Ge3 P4 Ru1 Sn1 (P1) was studied in LAK, where its effective mass of electrons equals 0.26 m0. Within DFT-r2SCAN, Al2 Be1 Se3 Te1 (P1) is found to have an effective mass of electrons of 0.35 m0. Ga1 Na2 S4 Sc1 (I-4) was studied in DFT (LDA), where its effective mass of electrons equals 0.84 m0. Se3 Sr4 Te1 (R-3m) was studied in DFT-r2SCAN, where its effective mass of electrons equals 0.38 m0.